DFT (PBEsol) gives TaNbPd6 in P-6m2 (+1% biaxial strain in the (11-20) plane) a cell volume per atom of 15.2 Å3/atom.

TASK predicts that C8H12 in C2/c, no. 15 (at 2 GPa) has a directional harmonic mean hole mass ⟨1/mh*⟩⁻¹ of 4.220 mₑ.

MACE-MPA-0 (machine-learned potential) gives the Fe-Zn compound FeZn6 in Fm-3m, no. 225 (remark: without LO-TO splitting) a maximum zone-center phonon frequency (no LO-TO splitting) of 239 1/cm.

DFT (PBEsol) predicts that A15 V3Sn in Pm-3n (-3.6% uniaxial strain along [111], other dimensions held) has an electronic density of states near the Fermi level (within about 0.2 eV) of 1.458 states/eV per atom, a total energy per atom referenced to zero strain of 11.31 meV per atom and a uniaxial normal stress (compression negative) of -7.734 GPa.

r2SCAN+D4 gives 1T-SiTe2 (-1.2% uniaxial strain along [1-100]) a cell volume per atom of 28.0 Å3/atom.

r2SCAN+D3(BJ) gives PO2 in Im-3, no. 204 (remark: doubtful) an electron effective mass of 6.52 mₑ.

rev-vdW-DF2 predicts that SeO2 in Cc (remark: doubtful: it relaxed to a cell whose proportions differ from the given one's by over 8%) has a directional harmonic mean hole mass ⟨1/mh*⟩⁻¹ of 2.705 mₑ.

r2SCAN meta-GGA gives Hf3B2 in P4/mbm an elastic stiffness constant C33 of 257.2 GPa, an elastic stiffness constant C44 of 127.7 GPa, a Poisson's ratio (Hill) of 0.253, a longitudinal acoustic velocity (polycrystalline average) of 4.848 km/s, an isotropic aggregate VS of 2.788 km/s and a Debye temperature (elastic) of 377.7 K.